Compound, Space group, System, Theory, Result, measured
monoclinic Lu3HfV4O12, P2_1/m, -, r2SCAN meta-GGA, maximum magnetic moment on an individual atom 1.72 Bohr magnetons; volume magnetization μ0M 0.48 T; magnitude of the spin polarisation P at the Fermi energy 100 %; min(E_non-FM) − EFM 11 meV per magnetic atom, -
trigonal Co3Ni2BeGe3, P3m1, -, r2SCAN meta-GGA, magnetization M 0.0 μB/atom, -
Al3TiMo6N12, P312, -, r2SCAN meta-GGA, mass per unit volume 6.73 g/cm3; cohesive energy 5.84 eV/atom; density of states at the Fermi energy 0.24 per eV per atom, -
tetragonal Pt2SeS, P-4m2, -, HSE06 hybrid DFT, heat of formation -0.5 eV/atom, -
rhombohedral BaBeO2, R-3c, -, HSEsol, theoretical band gap 5.2 eV, -
Y12O12(CN2)4TeSe, P2/m, -, r2SCAN meta-GGA, electronic dielectric permittivity εel (r2SCAN meta-GGA) 4.33, -
orthorhombic CsNaSbClF6, Cmc2_1, -, r2SCAN meta-GGA, bulk modulus K 27 GPa, -
tetragonal ScMg2Si2(2 1 2) surface, P4/mbm, -, r2SCAN meta-GGA, work function 3.8 eV, -
rhombohedral KNaIn2S4, R-3m, -, r2SCAN meta-GGA, magnetization M 0.0 μB/atom, -
ZrNi2P2, I4/mmm, -, r2SCAN meta-GGA, bulk modulus K 189 GPa, -
cubic zinc orthovanadate (Zn3V2O8), P4_332, -, "r2SCAN+U, with faces that a learned potential relaxed and DFT didn't", "nanoparticle formation energy ΔEf at a size of 5 nm, using slab models relaxed only with a machine-learned interatomic potential -2.002 eV/atom", -
orthorhombic Cs6PtGa4S10, Immm, -, r2SCAN meta-GGA, average volume per atom 33 Å³ per atom, -
bcc vanadium, -, non-spin-polarized, r2SCAN meta-GGA, heat of formation 0.0 eV/atom, -
tetragonal Cs2Ru8Ir4Al7Ge3Si2, I4/mmm, -, r2SCAN meta-GGA, heat of formation -0.6 eV/atom, -
tetragonal spinel CoV2O4, -, -, r2SCAN+U, mass per unit volume 4.99 g/cm3; decomposition energy (negative if stable) -51 meV/atom, "CoV2O4 (spinel, Fd-3m): density = 5.02 g/cm³ (X-ray density)"
trigonal Hf2Ru5OsAl4, P-3m1, -, r2SCAN meta-GGA, theoretical band gap 0.0 eV, -
Ca2LaMoO5N, Cmc21, -, r2SCAN meta-GGA, heat of formation -2.8 eV/atom, -
orthorhombic silver(III) oxide (Ag2O3), Fdd2, non-spin-polarized, HSE06 hybrid DFT, "theoretical smallest direct band-gap energy Eg,dir 2.12 eV; mass per unit volume 6.90 g/cm3", Ag2O3 (Fdd2): density = 7.084 g/cm³
hexagonal Ca6FeCrN6, P-6, -, r2SCAN meta-GGA, mass per unit volume 3.20 g/cm3; decomposition energy (negative if stable) 18 meV/atom; cohesive energy 4.53 eV/atom, -
orthorhombic CsCaAlTe3, Cmcm, -, r2SCAN+rVV10, bulk modulus K 18 GPa, -
tetragonal Sr2Al2S5, P4_12_12, -, HSE06 hybrid DFT, heat of formation -1.7 eV/atom, -
monoclinic LiSrCaMg2AlN4, P2_1/m, -, a fit to the RPA's screening (on r2SCAN's bands), screening parameter 1.32 Å⁻¹, -
triclinic K5Tl(CN2)3, P1, -, r2SCAN meta-GGA, magnetization M 0.0 μB/atom, -
monoclinic Cs10LiBiCu4Nb4Te20, C2, -, r2SCAN+rVV10, average volume per atom 38 Å³ per atom, -